Simulation summary

When Al1 Bi2 H2 In1 Rb2 (space group Pm) is calculated with PBEsol0 (remark: doubtful: it includes the strain energy of another functional's geometry), the mixing enthalpy with respect to P3m1 RbInBiH and P3m1 RbAlBiH is 2.132 meV/atom.